Relaxed structures from a DFT study of interstitial Si near the interface of Si4O5N2 on Si(001)

They can include metastable forms and reference structures, such as a clean host or a free molecule. Learned potentials proposed many of the starting structures, and made any amorphous part.

A periodic cell (H6N22O54Si155, charge +3, net moment 1 μB), relaxed in r2SCAN:
237
Lattice="11.5491 0 0 0 11.5491 0 -0.5436 -0.5228 28.8671" pbc="T T T"
O 10.908 7.284 0.168
O 0.39 11.327 0.32
O 3.306 11.311 0.356
Si 10.291 11.404 0.478
Si 2.193 3.535 0.628
Si 9.289 3.837 0.553
O 5.16 6.007 0.599
Si 4.581 7.52 0.643
Si 4.953 11.254 0.605
Si 5.198 3.263 0.793
Si 9.457 7.43 0.987
Si 2.276 7.562 0.993
Si 1.839 11.331 1.118
Si 9.549 1.774 1.794
O 5.556 8.064 1.837
Si 9.538 9.56 1.948
Si 5.473 5.214 2.033
Si 1.786 5.504 2.017
Si 5.495 1.452 2.137
Si 1.829 1.815 2.238
Si 9.369 5.502 2.223
Si 5.537 9.647 2.296
Si 1.809 9.383 2.377
Si 7.589 1.695 3.256
Si 11.334 1.831 3.389
Si 11.393 5.529 3.411
Si 7.388 5.576 3.414
Si 7.619 9.634 3.39
Si 3.641 5.523 3.49
Si 11.321 9.44 3.494
Si 3.701 1.697 3.614
Si 3.676 9.545 3.73
Si 7.495 3.62 4.724
Si 7.496 7.587 4.693
Si 7.582 -0.088 4.819
Si 11.367 3.67 4.839
Si 11.35 7.474 4.792
Si 11.349 11.424 4.772
Si 3.696 3.657 4.908
Si 3.697 7.48 4.858
Si 3.646 11.42 5.049
Si 9.411 3.657 6.145
Si 9.401 7.507 6.12
Si 1.735 3.634 6.205
Si 5.645 3.631 6.202
Si 1.729 7.511 6.159
Si 5.639 7.53 6.167
Si 1.657 11.428 6.226
Si 5.662 11.4 6.222
Si 9.467 11.418 6.195
Si 1.724 5.583 7.521
Si 5.646 5.596 7.524
Si 9.428 5.59 7.503
Si 5.616 9.443 7.548
Si 9.437 9.446 7.504
Si 1.698 9.464 7.49
Si 5.621 1.739 7.596
Si 1.716 1.754 7.612
Si 9.452 1.766 7.574
Si 3.679 5.538 8.845
Si 3.63 9.512 8.829
Si 3.676 1.715 8.918
Si 7.53 1.722 8.944
Si 7.543 5.548 8.908
Si 11.355 5.594 8.894
Si 7.529 9.473 8.922
Si 11.36 9.486 8.876
Si 11.358 1.761 8.961
Si 3.475 7.535 10.061
Si 7.726 7.501 10.188
Si -0.127 7.568 10.196
Si -0.171 -0.178 10.309
Si 7.535 -0.187 10.335
Si 3.653 3.641 10.256
Si 7.529 3.645 10.281
Si -0.178 3.684 10.291
Si 3.649 11.351 10.296
Si 1.755 3.639 11.646
Si 5.584 3.622 11.598
Si 9.439 3.633 11.625
Si 1.697 7.541 11.648
Si 9.604 7.606 11.605
Si 1.756 -0.18 11.695
Si 5.57 -0.209 11.656
Si 9.465 -0.161 11.689
Si 4.517 7.623 12.071
Si 6.837 7.52 12.332
Si 9.547 5.616 12.828
Si 5.405 5.57 12.924
Si 5.55 1.718 13.039
Si 1.732 5.571 12.964
Si 1.734 1.743 13.073
Si 9.448 1.757 13.063
Si 1.8 9.454 13.079
Si 9.472 9.494 13.083
Si 5.629 9.545 13.224
Si 7.58 5.954 14.046
Si -0.203 5.433 14.285
Si 7.481 1.76 14.381
Si 3.599 5.674 14.407
Si -0.141 9.427 14.425
Si -0.19 1.7 14.46
Si 3.654 1.804 14.455
Si 3.669 9.466 14.594
Si 7.618 9.696 14.6
Si 7.279 3.929 15.233
Si -0.127 7.371 15.544
Si 7.531 7.637 15.698
Si -0.188 -0.233 15.838
Si -0.277 3.607 15.847
Si 3.573 3.777 15.801
Si 3.716 -0.082 15.862
Si 3.706 7.494 15.943
Si 7.634 0.062 16.109
Si 9.056 3.911 16.717
Si 5.589 4.485 16.801
Si 9.503 7.114 16.822
H 1.709 1.684 17.043
Si 5.758 6.832 16.998
Si 1.65 6.888 16.985
Si 1.727 0.184 17.073
Si 1.666 4.375 17.119
Si 5.57 -0.023 17.339
N 9.287 5.451 17.419
Si 9.685 -0.019 17.521
O 8.247 2.78 17.664
O 5.365 10.124 18.219
O 6.049 3.981 18.319
O 1.339 7.872 18.255
N 5.622 1.379 18.417
N 9.788 7.643 18.447
O 10.232 1.155 18.548
O 6.261 6.968 18.543
O 9.463 10.239 18.472
Si 6.889 2.611 18.582
O 1.963 3.706 18.58
Si 9.702 6.009 18.976
Si 1.841 -0.046 19.413
O 11.139 5.443 19.463
Si 9.379 8.946 19.454
N 3.561 -0.091 19.617
O 3.405 8.681 19.553
Si 4.424 9.949 19.569
Si 1.798 8.388 19.722
Si 4.531 1.342 19.805
Si 7.13 7.057 19.925
N 1.043 1.491 19.978
N 7.788 8.662 20.024
Si 10.864 1.342 20.062
O 7.446 2.303 20.055
Si 1.917 3.042 20.073
N 8.477 5.917 20.134
N 1.18 10.002 20.092
N 3.482 2.535 20.591
O 1.354 7.105 20.692
O 7.558 -0.304 20.785
Si 0.441 5.705 20.837
O 10.36 9.039 20.787
O 5.405 9.71 20.825
O 10.585 0.006 20.913
O 10.155 2.535 20.9
O 1.321 4.301 20.998
H 6.13 6.827 20.966
Si 7.011 9.75 21.084
Si 7.07 1.19 21.211
Si -0.12 10.211 21.213
N 5.39 1.19 21.33
Si 9.009 5.649 21.75
N 10.742 5.874 22.035
H 2.949 0.511 22.097
Si 3.906 1.62 22.093
O 8.611 4.162 22.239
Si 9.259 2.687 22.271
O 8.011 1.655 22.433
O 8.096 6.712 22.557
O 7.319 9.285 22.615
O 0.515 10.396 22.696
Si 7.227 7.828 23.328
O 5.64 7.441 23.367
O 10.186 2.45 23.56
O 3.968 2.052 23.661
Si 10.961 6.164 23.726
H 1.237 4.704 23.753
O 10.806 7.746 24.08
Si 1.002 10.904 24.186
H 7.068 4.382 24.328
N 0.861 5.459 24.312
O 3.221 8.103 24.34
O 2.516 -0.064 24.368
O 9.643 5.535 24.457
O 0.061 0.571 24.665
Si 4.699 7.517 24.681
Si 3.582 1.036 24.917
Si 10.48 1.679 24.945
N 7.835 7.748 24.929
N 0.875 9.495 25.142
N 7.105 4.951 25.164
Si 8.381 6.082 25.314
Si 10.904 8.76 25.347
O 4.911 0.265 25.428
O 4.59 6.031 25.366
O 9.786 9.92 25.42
Si 2.192 8.509 25.547
O 9.194 0.932 25.592
N 5.376 8.617 25.825
O 10.971 2.806 25.981
Si 1.348 5.556 25.964
Si 7.058 8.828 26.04
N 7.271 10.548 26.026
O 3.024 1.945 26.137
Si 5.725 5.149 26.151
O 1.805 7.083 26.222
Si 8.898 11.021 26.221
O 2.473 4.475 26.407
Si 5.937 -0.084 26.645
O 10.868 7.925 26.732
O 2.953 9.38 26.671
N 5.092 3.672 26.784
N 8.864 6.147 26.945
Si 3.4 3.285 26.993
N 0.007 5.264 27.018
Si 4.45 9.098 27.166
O 6.499 1.292 27.3
Si -0.402 3.628 27.345
O 6.279 6.029 27.416
Si 10.452 6.515 27.422
O 7.446 8.378 27.563
O 9.233 11.015 27.821
Si 6.084 2.752 27.895
Si 7.614 6.788 27.935
N 5.1 10.538 27.884
O 0.715 2.819 28.189
O 4.378 7.897 28.234
O 9.903 3.608 28.35
O 7.427 3.45 28.469
H 1.202 7.297 28.514
N 3.189 2.972 28.726

A periodic cell (H6N22O54Si155, charge +3, net moment 1 μB), relaxed in r2SCAN:
237
Lattice="11.5491 0 0 0 11.5491 0 -0.5436 -0.5228 28.8671" pbc="T T T"
O 10.911 7.293 0.162
O 0.392 11.348 0.314
O 3.307 11.335 0.352
Si 9.291 3.849 0.547
Si 10.293 11.419 0.475
Si 2.192 3.554 0.63
O 5.158 6.023 0.595
Si 4.581 7.537 0.638
Si 4.954 11.272 0.598
Si 5.196 3.276 0.791
Si 9.46 7.447 0.979
Si 2.276 7.584 0.984
Si 1.839 11.354 1.114
Si 9.555 1.79 1.793
O 5.55 8.08 1.838
Si 9.541 9.576 1.94
Si 5.474 5.231 2.028
Si 1.787 5.528 2.011
Si 5.494 1.469 2.139
Si 1.828 1.837 2.236
Si 9.374 5.521 2.214
Si 5.538 9.665 2.291
Si 1.81 9.403 2.369
Si 7.594 1.716 3.25
Si 11.34 1.856 3.393
Si 7.392 5.599 3.403
Si 11.396 5.558 3.403
Si 7.621 9.653 3.381
Si 3.641 5.547 3.484
Si 11.323 9.462 3.489
Si 3.695 1.72 3.613
Si 3.674 9.566 3.724
Si 7.502 3.646 4.712
Si 7.499 7.609 4.687
Si 7.586 -0.068 4.807
Si 11.364 3.705 4.835
Si 11.353 7.499 4.789
Si 11.357 11.444 4.769
Si 3.693 3.683 4.903
Si 3.698 7.504 4.854
Si 3.641 11.441 5.041
Si 9.41 3.698 6.145
Si 9.405 7.531 6.115
Si 9.474 -0.103 6.181
Si 1.731 3.677 6.202
Si 5.65 3.667 6.182
Si 1.733 7.531 6.161
Si 5.638 7.553 6.162
Si 1.662 11.433 6.236
Si 5.658 11.425 6.204
Si 1.718 5.619 7.542
Si 5.661 5.618 7.516
Si 9.416 5.628 7.517
Si 1.693 9.47 7.518
Si 5.635 9.479 7.532
Si 9.446 9.477 7.483
Si 1.696 1.784 7.584
Si 5.642 1.77 7.565
Si 9.451 1.795 7.555
Si 3.675 1.828 8.843
Si 3.692 5.557 8.834
Si 3.651 9.491 8.839
Si 7.537 1.771 8.931
Si 11.353 1.789 8.947
Si 7.533 5.623 8.929
Si 11.344 5.623 8.909
Si 7.548 9.49 8.892
Si 11.345 9.484 8.889
Si 3.651 -0.085 10.231
Si 3.655 7.511 10.197
Si 7.559 7.581 10.249
Si 11.352 7.583 10.245
Si 7.549 -0.157 10.293
Si 11.349 -0.158 10.285
Si -0.185 3.699 10.288
Si 3.676 3.679 10.27
Si 7.521 3.687 10.269
Si 9.431 3.649 11.616
Si 1.756 3.661 11.629
Si 5.599 3.684 11.619
Si 5.627 7.615 11.606
Si 9.462 7.603 11.637
Si 1.715 -0.125 11.691
Si 5.606 -0.118 11.66
Si 9.456 -0.142 11.694
Si 1.705 7.522 11.654
Si 3.714 9.487 11.688
Si 9.473 5.612 12.845
Si 5.521 5.672 12.876
Si 5.559 1.784 13.048
Si 1.745 5.567 12.988
Si 1.739 1.784 13.087
Si 9.441 1.774 13.061
Si 1.721 9.463 13.131
Si 9.439 9.5 13.068
Si 5.689 9.524 13.171
Si 7.513 5.785 14.049
Si -0.232 5.435 14.264
Si 3.679 5.674 14.331
Si 7.488 1.732 14.399
Si -0.196 1.716 14.457
Si 3.666 1.823 14.459
Si -0.232 9.423 14.478
Si 3.705 9.461 14.585
Si 7.626 9.646 14.6
Si 7.317 3.871 15.296
Si -0.137 7.349 15.552
Si 7.521 7.542 15.609
Si -0.191 -0.212 15.84
Si 3.733 -0.078 15.846
Si 3.6 3.815 15.773
Si -0.274 3.616 15.857
Si 3.723 7.457 15.908
Si 7.63 0.018 16.1
Si 9.055 3.859 16.77
Si 5.617 4.448 16.821
Si 9.475 7.078 16.805
H 1.73 1.668 17.029
Si 5.779 6.803 16.979
Si 1.663 6.884 16.967
Si 1.741 0.169 17.062
Si 1.689 4.373 17.098
Si 5.581 -0.038 17.348
N 9.281 5.425 17.427
Si 9.684 -0.027 17.52
O 8.286 2.75 17.772
O 1.352 7.866 18.241
O 5.356 10.106 18.214
N 5.643 1.35 18.442
O 6.04 3.957 18.355
N 9.764 7.634 18.425
O 10.244 1.134 18.549
O 6.284 6.976 18.52
O 9.466 10.23 18.466
Si 6.895 2.599 18.63
O 1.977 3.696 18.56
Si 9.697 6.004 18.972
Si 1.843 -0.055 19.406
Si 9.378 8.936 19.443
O 11.137 5.445 19.458
N 3.561 -0.105 19.619
O 3.408 8.665 19.558
Si 4.423 9.934 19.569
Si 1.8 8.378 19.712
Si 4.536 1.321 19.819
Si 7.131 7.059 19.915
N 1.044 1.484 19.969
N 7.79 8.663 20.025
Si 10.866 1.329 20.065
O 7.406 2.318 20.123
Si 1.922 3.037 20.055
N 8.476 5.917 20.135
N 1.181 9.992 20.078
N 3.484 2.526 20.584
O 1.353 7.099 20.684
O 7.553 -0.301 20.803
Si 0.44 5.699 20.829
O 10.368 9.023 20.772
O 5.408 9.701 20.823
O 10.591 -0.008 20.917
O 10.142 2.514 20.901
H 6.124 6.828 20.948
O 1.321 4.294 20.98
Si 7.013 9.748 21.085
Si -0.114 10.195 21.204
Si 7.051 1.182 21.255
N 5.369 1.159 21.361
Si 9.006 5.643 21.748
N 10.742 5.868 22.032
H 2.902 0.529 22.1
Si 3.882 1.619 22.096
O 8.608 4.156 22.237
Si 9.251 2.679 22.276
O 8.005 1.646 22.47
O 8.092 6.704 22.559
O 7.32 9.281 22.616
O 0.528 10.377 22.686
Si 7.226 7.824 23.325
O 5.638 7.44 23.365
O 10.19 2.46 23.559
O 3.946 2.059 23.663
H 1.24 4.713 23.748
Si 10.96 6.165 23.721
O 10.801 7.75 24.071
Si 1.005 10.898 24.175
H 7.067 4.384 24.329
N 0.861 5.466 24.308
O 3.22 8.109 24.339
O 2.517 -0.069 24.373
O 9.645 5.537 24.459
O 0.06 0.566 24.641
Si 4.699 7.524 24.679
Si 3.577 1.04 24.919
Si 10.489 1.68 24.937
N 7.833 7.751 24.926
N 0.873 9.495 25.139
N 7.103 4.955 25.163
Si 8.38 6.086 25.312
Si 10.902 8.762 25.34
O 4.914 0.277 25.423
O 4.589 6.039 25.369
O 9.784 9.923 25.418
Si 2.191 8.512 25.547
O 9.203 0.939 25.592
N 5.376 8.628 25.819
O 10.996 2.8 25.975
Si 1.347 5.56 25.96
Si 7.059 8.837 26.033
N 7.273 10.558 26.021
O 3.023 1.944 26.145
Si 5.724 5.157 26.15
O 1.807 7.086 26.223
Si 8.9 11.028 26.218
O 2.471 4.477 26.401
Si 5.94 -0.071 26.639
O 10.868 7.927 26.724
O 2.951 9.385 26.67
N 5.091 3.68 26.783
N 8.862 6.153 26.944
Si 3.399 3.291 26.992
N 0.005 5.267 27.013
Si 4.452 9.111 27.161
O 6.503 1.303 27.297
Si -0.4 3.629 27.336
O 6.279 6.037 27.415
Si 10.452 6.519 27.416
O 7.446 8.389 27.557
O 9.231 11.023 27.819
Si 6.083 2.761 27.894
Si 7.614 6.799 27.93
N 5.099 10.552 27.878
O 0.709 2.83 28.197
O 4.387 7.912 28.233
O 9.891 3.605 28.325
O 7.419 3.462 28.478
H 1.2 7.32 28.505
N 3.187 2.988 28.726

A periodic cell (H6N22O54Si155, charge +4), relaxed in r2SCAN:
237
Lattice="11.5491 0 0 0 11.5491 0 -0.5436 -0.5228 28.8671" pbc="T T T"
O 10.909 7.289 0.163
O 0.388 11.348 0.329
O 3.31 11.335 0.366
Si 9.286 3.851 0.54
Si 10.289 11.422 0.469
Si 2.196 3.547 0.619
O 5.164 6.019 0.602
Si 4.587 7.534 0.638
Si 4.958 11.273 0.593
Si 5.201 3.272 0.78
Si 9.457 7.441 0.972
Si 2.279 7.577 0.975
Si 1.84 11.351 1.116
Si 9.549 1.795 1.8
O 5.55 8.078 1.844
Si 9.536 9.571 1.943
Si 5.476 5.225 2.03
Si 1.789 5.523 2.012
Si 5.497 1.47 2.144
Si 1.831 1.839 2.242
Si 9.37 5.516 2.218
Si 5.537 9.662 2.294
Si 1.81 9.392 2.369
Si 7.592 1.719 3.258
Si 11.341 1.865 3.389
Si 11.396 5.542 3.395
Si 7.391 5.589 3.409
Si 7.62 9.652 3.385
Si 3.642 5.535 3.484
Si 11.323 9.461 3.484
Si 3.7 1.72 3.616
Si 3.672 9.56 3.724
Si 7.499 3.645 4.733
Si 7.501 7.606 4.687
Si 7.59 -0.071 4.814
Si 11.354 7.485 4.775
Si 11.362 11.45 4.758
Si 3.69 3.68 4.916
Si 11.373 3.705 4.853
Si 3.696 7.498 4.854
Si 3.639 11.432 5.045
Si 9.411 7.508 6.104
Si 1.656 -0.097 6.229
Si 5.661 -0.103 6.205
Si 9.485 -0.089 6.174
Si 1.74 3.675 6.227
Si 5.643 3.663 6.198
Si 9.415 3.696 6.154
Si 1.726 7.507 6.151
Si 5.64 7.525 6.159
Si 9.518 9.471 7.437
Si 5.638 5.612 7.54
Si 9.425 5.623 7.529
Si 1.631 9.465 7.464
Si 5.616 9.475 7.501
Si 1.713 1.78 7.612
Si 5.625 1.773 7.59
Si 9.467 1.796 7.566
Si 1.729 5.62 7.568
Si 3.567 9.487 8.823
Si 3.678 1.773 8.902
Si 7.541 1.78 8.923
Si 3.69 5.607 8.893
Si 7.53 5.61 8.923
Si 11.347 5.627 8.924
Si 7.614 9.484 8.866
Si 11.351 9.482 8.922
Si 11.363 1.784 8.964
Si 5.564 9.533 10.242
Si -0.171 -0.155 10.308
Si 3.615 -0.124 10.293
Si 7.565 -0.116 10.324
Si -0.177 3.698 10.297
Si 3.666 3.676 10.274
Si 7.525 3.685 10.282
Si 3.616 7.546 10.26
Si 7.563 7.543 10.282
Si -0.176 7.576 10.268
Si 9.438 3.647 11.622
Si 5.594 3.678 11.62
Si 1.737 -0.174 11.727
Si 9.48 -0.156 11.711
Si 5.571 -0.085 11.74
Si 1.758 3.659 11.65
Si 1.722 7.56 11.685
Si 5.588 7.581 11.688
Si 9.479 7.613 11.653
Si 9.479 5.611 12.848
Si 5.517 5.612 12.934
Si 1.744 5.582 12.977
Si 1.737 1.765 13.08
Si 5.553 1.843 13.108
Si 9.446 1.771 13.064
Si 1.793 9.458 13.108
Si 9.448 9.496 13.097
Si 5.612 9.521 13.178
Si 7.532 5.786 14.073
Si -0.224 5.441 14.271
Si 7.505 1.722 14.421
Si 3.654 5.677 14.359
Si -0.162 9.423 14.431
Si -0.193 1.704 14.469
Si 3.64 1.819 14.49
Si 3.685 9.465 14.571
Si 7.571 9.637 14.556
Si 7.302 3.863 15.302
Si -0.134 7.364 15.546
Si 7.512 7.554 15.615
Si -0.185 -0.236 15.834
Si -0.27 3.619 15.847
Si 3.583 3.812 15.788
Si 3.724 -0.097 15.855
Si 3.719 7.479 15.914
Si 7.619 -0.008 16.095
Si 9.056 3.857 16.78
Si 5.606 4.451 16.833
Si 9.479 7.085 16.805
H 1.715 1.671 17.036
Si 5.767 6.807 16.984
Si 1.659 6.894 16.973
Si 1.735 0.172 17.07
Si 1.679 4.384 17.116
Si 5.571 -0.041 17.354
N 9.281 5.426 17.417
Si 9.687 -0.041 17.516
O 8.281 2.754 17.773
O 1.34 7.874 18.244
O 5.353 10.102 18.218
N 5.638 1.349 18.443
O 6.04 3.957 18.36
N 9.761 7.631 18.427
O 10.243 1.128 18.538
O 6.28 6.972 18.522
O 9.459 10.223 18.466
Si 6.89 2.595 18.637
O 1.966 3.694 18.567
Si 9.692 6.003 18.973
Si 1.839 -0.057 19.415
Si 9.372 8.932 19.449
O 11.132 5.44 19.454
N 3.557 -0.107 19.621
O 3.402 8.662 19.558
Si 4.418 9.93 19.574
Si 1.795 8.378 19.717
Si 4.531 1.319 19.822
Si 7.125 7.054 19.919
N 1.038 1.481 19.973
N 7.785 8.657 20.028
Si 10.859 1.325 20.06
O 7.407 2.313 20.125
Si 1.915 3.032 20.063
N 8.47 5.911 20.133
N 1.177 9.991 20.086
N 3.479 2.524 20.587
O 1.347 7.094 20.683
O 7.548 -0.306 20.804
Si 0.435 5.696 20.828
O 10.363 9.019 20.775
O 5.403 9.696 20.828
O 10.581 -0.012 20.91
O 10.135 2.511 20.894
O 1.314 4.29 20.985
H 6.118 6.82 20.951
Si 7.007 9.744 21.088
Si -0.122 10.194 21.207
Si 7.048 1.177 21.259
N 5.366 1.159 21.363
Si 9.002 5.636 21.747
N 10.737 5.865 22.03
H 2.9 0.527 22.104
Si 3.879 1.618 22.099
O 8.606 4.151 22.238
Si 9.249 2.673 22.272
O 8.004 1.64 22.472
O 8.09 6.697 22.561
O 7.319 9.277 22.619
O 0.514 10.381 22.692
Si 7.224 7.82 23.324
O 5.636 7.436 23.366
O 10.193 2.453 23.553
O 3.944 2.057 23.667
H 1.256 4.725 23.739
Si 10.958 6.161 23.718
O 10.798 7.744 24.073
Si 1 10.896 24.178
H 7.065 4.38 24.327
N 0.86 5.463 24.308
O 3.217 8.109 24.342
O 2.514 -0.075 24.374
O 9.647 5.53 24.462
O 0.06 0.565 24.656
Si 4.695 7.522 24.677
Si 3.573 1.033 24.916
Si 10.485 1.678 24.933
N 7.832 7.745 24.927
N 0.87 9.492 25.142
N 7.102 4.95 25.162
Si 8.38 6.08 25.309
Si 10.9 8.758 25.339
O 4.911 0.271 25.424
O 4.585 6.038 25.369
O 9.782 9.919 25.42
Si 2.188 8.511 25.549
O 9.197 0.938 25.588
N 5.375 8.625 25.82
O 10.98 2.8 25.978
Si 1.346 5.559 25.957
Si 7.059 8.831 26.031
N 7.273 10.553 26.023
O 3.022 1.936 26.148
Si 5.723 5.156 26.144
O 1.807 7.084 26.229
Si 8.899 11.027 26.211
O 2.468 4.474 26.404
Si 5.941 -0.075 26.633
O 10.865 7.926 26.727
O 2.947 9.38 26.678
N 5.089 3.677 26.778
N 8.86 6.145 26.944
Si 3.399 3.287 26.981
N 0.006 5.265 27.016
Si 4.451 9.108 27.158
O 6.505 1.298 27.296
Si -0.402 3.629 27.334
O 6.274 6.031 27.416
Si 10.45 6.516 27.413
O 7.444 8.384 27.559
O 9.231 11.029 27.818
Si 6.085 2.758 27.879
Si 7.61 6.793 27.923
N 5.099 10.551 27.879
O 0.709 2.824 28.194
O 4.393 7.917 28.241
O 9.903 3.608 28.344
O 7.42 3.46 28.469
H 1.199 7.317 28.5
N 3.191 2.982 28.723

A periodic cell (H6N22O54Si155, charge +4), relaxed in r2SCAN:
237
Lattice="11.5491 0 0 0 11.5491 0 -0.5436 -0.5228 28.8671" pbc="T T T"
O 10.913 7.286 0.162
O 0.39 11.343 0.331
O 3.309 11.333 0.368
Si 9.29 3.846 0.54
Si 10.289 11.418 0.47
Si 2.193 3.541 0.616
O 5.161 6.013 0.599
Si 4.588 7.529 0.633
Si 4.957 11.275 0.591
Si 5.198 3.264 0.777
Si 9.461 7.437 0.973
Si 2.281 7.573 0.977
Si 1.839 11.348 1.119
Si 9.551 1.791 1.803
O 5.564 8.082 1.824
Si 9.534 9.567 1.944
Si 5.476 5.221 2.029
Si 1.79 5.518 2.014
Si 5.499 1.47 2.151
Si 1.825 1.838 2.247
Si 9.376 5.512 2.217
Si 5.54 9.656 2.301
Si 1.808 9.385 2.373
Si 7.595 1.714 3.26
Si 11.338 1.856 3.397
Si 11.4 5.542 3.399
Si 7.393 5.586 3.402
Si 7.621 9.65 3.389
Si 3.641 5.529 3.483
Si 11.319 9.461 3.486
Si 3.696 1.715 3.615
Si 3.669 9.553 3.725
Si 7.492 3.645 4.728
Si 7.497 7.598 4.685
Si 7.586 -0.073 4.815
Si 11.361 7.487 4.784
Si 11.359 11.439 4.773
Si 3.692 3.676 4.917
Si 11.373 3.703 4.851
Si 3.702 7.486 4.857
Si 3.644 11.428 5.045
Si 9.411 3.701 6.141
Si 9.407 7.518 6.101
Si 9.475 -0.109 6.182
Si 1.74 3.673 6.224
Si 5.643 3.66 6.203
Si 1.733 7.526 6.159
Si 5.643 7.544 6.162
Si 1.659 11.431 6.234
Si 5.661 11.419 6.208
Si 9.455 1.799 7.542
Si 5.64 5.617 7.532
Si 9.418 5.624 7.519
Si 1.714 9.467 7.511
Si 5.62 9.471 7.528
Si 9.449 9.46 7.469
Si 1.72 1.772 7.597
Si 5.623 1.757 7.58
Si 1.739 5.622 7.557
Si 3.652 9.471 8.845
Si 3.677 1.76 8.901
Si 7.542 1.772 8.912
Si 11.354 1.794 8.928
Si 3.694 5.629 8.89
Si 7.529 5.627 8.927
Si 11.349 5.63 8.905
Si 7.547 9.46 8.87
Si 11.35 9.461 8.866
Si 3.661 -0.177 10.244
Si 7.603 -0.169 10.237
Si 11.307 -0.165 10.234
Si 3.678 3.68 10.239
Si 3.653 7.583 10.234
Si -0.182 3.697 10.277
Si 7.524 3.681 10.259
Si -0.185 7.58 10.252
Si 7.533 7.574 10.26
Si 1.693 -0.182 11.63
Si 5.646 -0.165 11.596
Si 9.435 3.649 11.607
Si 1.77 3.675 11.611
Si 5.59 3.707 11.603
Si 1.74 7.533 11.627
Si 5.576 7.643 11.581
Si 9.456 7.598 11.618
Si 9.458 -0.161 11.684
Si 9.476 5.612 12.837
Si 5.535 5.699 12.855
Si 5.6 1.789 13.014
Si 9.446 1.764 13.038
Si 1.741 5.583 12.968
Si 3.687 -0.142 13.127
Si 1.705 1.781 13.054
Si 1.755 9.419 13.075
Si 5.649 9.491 13.111
Si 9.44 9.483 13.06
Si 7.515 5.777 14.046
Si -0.225 5.43 14.253
Si 3.683 5.684 14.302
Si 7.502 1.721 14.407
Si -0.184 9.41 14.422
Si -0.209 1.697 14.465
Si 3.667 1.906 14.503
Si 7.574 9.63 14.541
Si 3.704 9.377 14.586
Si 7.32 3.863 15.287
Si -0.138 7.349 15.533
Si 7.529 7.545 15.596
Si -0.194 -0.247 15.82
Si -0.279 3.614 15.842
Si 3.591 3.897 15.823
Si 3.727 -0.102 15.865
Si 3.724 7.398 15.956
Si 7.637 -0.016 16.076
Si 9.055 3.853 16.766
Si 5.646 4.449 16.832
Si 9.481 7.076 16.801
H 1.729 1.67 17.004
Si 5.807 6.799 16.986
Si 1.634 6.881 16.978
Si 1.719 0.171 17.056
Si 1.65 4.38 17.12
Si 5.614 -0.046 17.348
N 9.286 5.418 17.417
Si 9.69 -0.048 17.51
O 8.296 2.739 17.768
O 1.335 7.876 18.239
O 5.352 10.096 18.193
N 5.653 1.34 18.435
O 6.054 3.946 18.36
N 9.769 7.624 18.422
O 10.257 1.117 18.53
O 6.297 6.968 18.527
O 9.465 10.216 18.46
Si 6.91 2.586 18.631
O 1.966 3.68 18.56
Si 9.702 5.994 18.968
Si 1.849 -0.061 19.412
Si 9.384 8.924 19.443
O 11.144 5.435 19.451
O 3.408 8.656 19.541
N 3.567 -0.113 19.605
Si 4.425 9.923 19.558
Si 1.801 8.373 19.712
Si 4.542 1.312 19.815
Si 7.142 7.047 19.924
N 1.047 1.472 19.965
N 7.798 8.651 20.027
Si 10.865 1.317 20.054
O 7.418 2.301 20.12
Si 1.923 3.025 20.059
N 8.485 5.905 20.133
N 1.188 9.989 20.08
N 3.488 2.515 20.578
O 1.359 7.089 20.677
O 7.558 -0.314 20.8
Si 0.444 5.69 20.828
O 10.378 9.011 20.766
O 5.413 9.691 20.807
O 10.587 -0.02 20.904
O 10.143 2.503 20.888
O 1.324 4.284 20.98
H 6.13 6.814 20.952
Si 7.017 9.736 21.084
Si -0.113 10.189 21.203
Si 7.058 1.168 21.256
N 5.375 1.15 21.354
Si 9.013 5.631 21.747
N 10.748 5.86 22.029
H 2.91 0.517 22.094
Si 3.889 1.608 22.093
O 8.616 4.144 22.234
Si 9.258 2.667 22.268
O 8.012 1.634 22.468
O 8.097 6.694 22.555
O 7.317 9.27 22.615
O 0.525 10.377 22.685
Si 7.228 7.812 23.323
O 5.64 7.428 23.363
O 10.204 2.444 23.546
O 3.953 2.047 23.659
H 1.253 4.712 23.746
Si 10.964 6.157 23.719
O 10.802 7.74 24.071
Si 1.007 10.891 24.175
H 7.069 4.373 24.328
N 0.866 5.459 24.309
O 3.222 8.102 24.339
O 2.521 -0.08 24.367
O 9.649 5.526 24.456
O 0.067 0.56 24.652
Si 4.7 7.516 24.676
Si 3.579 1.028 24.913
Si 10.491 1.672 24.93
N 7.836 7.74 24.925
N 0.875 9.486 25.137
N 7.107 4.945 25.162
Si 8.385 6.075 25.309
Si 10.904 8.753 25.338
O 4.916 0.266 25.423
O 4.59 6.032 25.369
O 9.787 9.915 25.417
Si 2.193 8.506 25.545
O 9.203 0.932 25.582
N 5.379 8.621 25.817
O 10.985 2.798 25.97
Si 1.351 5.556 25.958
Si 7.063 8.827 26.03
N 7.277 10.548 26.021
O 3.025 1.933 26.14
Si 5.727 5.151 26.145
O 1.812 7.08 26.227
Si 8.903 11.023 26.21
O 2.472 4.47 26.403
Si 5.946 -0.08 26.634
O 10.87 7.921 26.724
O 2.952 9.382 26.67
N 5.092 3.671 26.777
N 8.865 6.142 26.942
Si 3.402 3.281 26.979
N 0.009 5.261 27.014
Si 4.453 9.104 27.155
O 6.509 1.293 27.294
Si -0.401 3.624 27.329
O 6.279 6.026 27.416
Si 10.454 6.512 27.414
O 7.448 8.379 27.556
O 9.237 11.026 27.815
Si 6.087 2.752 27.881
Si 7.615 6.789 27.924
N 5.1 10.546 27.878
O 0.709 2.818 28.189
O 4.386 7.907 28.229
O 9.898 3.601 28.331
O 7.419 3.455 28.474
H 1.202 7.313 28.501
N 3.189 2.974 28.721
